Computed values

orthorhombic Sr-Au-Al-Sn compound SrAu2AlSn [Imm2]; PBEsol+D3 (remark: doubtful: it includes the strain energy of another functional's geometry); heat of formation -0.6 eV/atom
tetragonal Hf-Ta-Ag compound HfTaAg [P4/nmm]; SCAN; heat of formation -0.1 eV/atom